Computed values

r2SCAN+rVV10 predicts that an N atom (in C6H18HfN3; bonded to 2 C and Hf; one of 3 alike) of the adsorbed product of the step S-H* + Hf(NMe2)4 → S-Hf(NMe2)3* + HNMe2 on zinc-blende ZnS(110), with one H2S for each top Zn, a third of them split into SH and H (0.82 nm⁻² coverage) (remark: the surface is metastable, as it has a lower form; the product may have lower forms) has a shortest bond length N-C of 1.45 Å, a longest bond length N-C of 1.46 Å, a bond length N-Hf of 2.04 Å and a height above the adsorbate-free surface's top heavy atom of 2.6 Å. r2SCAN ΔSCF on r2SCAN+rVV10 geometries predicts that an N atom (bonded to 2 C and Si; one of 3 alike) of intact adsorbed SiH(NMe2)3 on Ru(0001) with a quarter monolayer of atomic oxygen adsorbed at hcp hollows in a (2×2) arrangement (0.99 nm⁻² coverage) (remark: its lab check passed, but had no case like this; at best metastable, as a reacted form is lower) has a core-level N 1s binding energy (from the Fermi level, calibrated to one measured line) of 398.99 eV. ωB97M-V//ωB97X-D3(BJ) predicts that the SnHCl₂⁺ + Cl dissociation pathway of isolated SnHCl₃⁺ (remark: not checked against measurements) has a dissociation energy at 0 K of 0.99 eV. r2SCAN ΔSCF on r2SCAN+rVV10 geometries gives a C atom (bonded to 2 C and Bi; one of 3 alike) of gaseous triphenylbismuth (BiPh3) (free molecule) (remark: its lab check passed, but lacked some of these elements) a core-level C 1s binding energy (from the vacuum level, calibrated to one measured line) of 289.23 eV, a core-level C 1s binding-energy shift (relative to C bonded to 4 H in gaseous CH4) of -1.61 eV, an initial-state part of the C 1s shift (relative to C bonded to 4 H in gaseous CH4) of 0.80 eV and a final-state (screening) part of the C 1s shift (relative to C bonded to 4 H in gaseous CH4) of -2.41 eV. one-shot HSE06 on r2SCAN+rVV10 orbitals and geometries predicts that an M-phase (P21/c) HfO₂ (110) film with 6 layers of metal ions and vacuum on both sides (adsorbate-free) (remark: not checked against measurements) has a surface energy (mean of both faces) of 1.50 J/m² and an energy relative to the bulk monoclinic (P21/c) phase of 593.1 meV per cation. transition-state theory on r2SCAN+rVV10 predicts that the reaction Hf(NMe2)4 → C8H23HfN4* + H* (by C-H scission; Hf(NMe2)4 = tetrakis(dimethylamido)hafnium) at a full inhibitor layer of methanethiol (bound by MeSH → CH3S* + ½ H2; 6.1 per nm²) on bare Cu(111) surface (lateral cell area 1.48 nm², under 10 Pa of gas) (remark: not checked against measurements; an unconfirmed saddle; the inhibitors move aside, over an unknown barrier; with estimated vibrations) has a Arrhenius activation energy of the reaction from the adsorbed state (250 °C) of 1.91 eV, a log10 of the prefactor of the reaction from the adsorbed state in s⁻¹ (250 °C) of 9.9, a log10 of the rate constant of the reaction from the adsorbed state in s⁻¹ (250 °C) of -8.5 and a log10 of the reaction probability per collision (250 °C) of -22.3. DFT-r2SCAN gives an O atom (bonded to 2 In and 2 Zn; 2.85 Å from the defect) at interstitial H (charge -1; as H on metal; nearest metals Zn at 1.6 Å, Zn at 1.9 Å, In at 2.9 Å, Zn at 3.0 Å and Zn at 3.0 Å) in amorphous indium-zinc oxide (1:3 In:Zn) (remark: such values missed their lab check; a learned potential made the glass; usually not the lowest form at this charge; the sign means little, as η is near 1) a quadrupole coupling C_Q of ¹⁷O of -1.85 MHz and a field-gradient asymmetry η of 0.93. RPBE ΔSCF on r2SCAN+rVV10 geometries predicts that a surface Al atom (bonded to 6 Ru and 4 Al, and to Br of the adsorbate; 0.1 Å below the adsorbate-free surface's top heavy atom) beside reacted HBr (split into Br (on Al and Ru) and H (on Ru)) on pristine RuAl (110) facet (1.00 nm⁻² coverage) (remark: its lab check passed, but had no case like this; its calibration, in a metal, may not carry over; other products may be lower) has a core-level Al 2p3/2 binding energy (from the Fermi level, calibrated to one measured line) of 72.54 eV. DFT-r2SCAN predicts that a Ga atom (bonded to 4 O; 2.38 Å from the defect) at interstitial H (charge -1; as a hydroxyl; nearest metals Ga at 2.4 Å, Ga at 2.4 Å, In at 2.6 Å, In at 2.6 Å and Ga at 3.0 Å) in amorphous multicomponent oxide with In, Ga and Zn cations in a mole ratio of 1:3:2 (remark: such values missed their lab check; a learned potential made the glass; it may ionize in a larger cell; metals trap two of the electrons, and in HSE06 such forms are almost never as stable as charge +1) has a quadrupole coupling C_Q of ⁷¹Ga of -15.5 MHz and a field-gradient asymmetry η of 0.76. rev-vdW-DF2 predicts that the band of the umbrella of CH3 bonded to C (3 modes per cell) at the reacting site after the step Si-H* + Hf(NEtMe)4 → Si-Hf(NEtMe)3* + HNEtMe on Si(111), with one H on each top Si atom (1.2 nm² cell) (remark: not checked against measurements; the product may have lower forms) has an infrared intensity (per cell, field normal to the surface) of 0.4 km/mol. r2SCAN-D4//ωB97X-D3(BJ) predicts that dissociative electron ionisation of an isolated MnCl₂ molecule giving neutral MnCl, Cl⁺ and 2 outgoing electrons (remark: not checked against measurements) has a thermochemical threshold energy at 0 K of 17.54 eV. r2SCAN+rVV10 gives the removal of one surface atom as GaF3(g) on reconstructed clean β-Ga₂O₃(010) surface after adsorption of 5.1 HF molecules per nm² (in-plane supercell area: 1.37 nm2) (remark: not checked against measurements; a rebuilt layer, which a real surface needn't reach; an upper bound) a removal energy (at the easiest site found, with any ligands taken from the surface) of 5.13 eV. DD-PBE0 on HSE06 geometries predicts that a defect pair of a Ga vacancy and As-site O in zinc blende GaAs (charge -1, spin 1/2, about Cs symmetry, nucleus: O with 3 Ga at 2.00 Å, part of the defect, 4.35 Å from the atom with the most spin) has an isotropic ¹⁷O hyperfine coupling a of -0.04 MHz, an axial ¹⁷O hyperfine coupling b (A∥ = a + 2b) of -0.32 MHz, a quadrupole coupling eQVzz/h of ¹⁷O of 7.44 MHz and a net spin on the atom (in its Voronoi cell) of 0.002 electrons. transition-state theory on r2SCAN+rVV10 gives the reaction Si-O + HF → Si-F + H-O of one molecule with one Si-O bond in amorphous SiO2 with one OH group to six Si (modelled as Si36O75H6) (at one 1.62 Å bond picked as typical, with the attacked Si bonded to 4 O, and the leaving O to 2 Si at an angle of 142° to the bond) (remark: not checked against measurements; the glass is a bond-switching model; no tunnelling or back reaction) a log10 of the prefactor in s⁻¹ (including the zero-point term, 25 °C) of 13.3, a log10 of the rate constant in s⁻¹ (once the molecule is beside the bond, 400 °C) of 2.4, a log10 of the rate per bond in s⁻¹ (in equilibrium with the gas at 1 bar, 400 °C) of -0.6, a log10 of the prefactor in s⁻¹ (including the zero-point term, 400 °C) of 12.9, a log10 of the rate constant in s⁻¹ (once the molecule is beside the bond, 900 °C) of 6.7 and a log10 of the rate per bond in s⁻¹ (in equilibrium with the gas at 1 bar, 900 °C) of 2.0. harmonic transition-state theory on RPBE//rev-vdW-DF2 gives CHCHCC(ads) → C₂H₂(ads) + C2(ads) on mixed-terminated (Al/Ir) IrAl(110) a log10 of the forward rate constant in s⁻¹ (200 °C) of -1.8, a log10 of the forward rate constant in s⁻¹ (300 °C) of 0.8, a log10 of the forward rate constant in s⁻¹ (400 °C) of 2.6 and a log10 of the backward rate constant in s⁻¹ (300 °C, per site at unit coverages) of 0.3. harmonic transition-state theory on r2SCAN+rVV10//rev-vdW-DF2 gives ligand dissociation (Al(N(CH₃)₂)3Cl* → Al(N(CH₃)₂)2Cl* + N(CH₃)₂*) on the Al/Sc termination of Al₃Sc(111) (remark: the same calculation in rev-vdW-DF2 missed its lab check on barriers) a log10 of the forward rate constant in s⁻¹ (200 °C) of 7.5, a log10 of the forward rate constant in s⁻¹ (300 °C) of 8.6, a log10 of the forward rate constant in s⁻¹ (400 °C) of 9.4 and a log10 of the backward rate constant in s⁻¹ (300 °C, per site at unit coverages) of 5.9.